DFT results

Calculations on LiGaBr3 (P21/m) with r2SCAN+rVV10 yield an electron effective mass of 1.50 electron masses.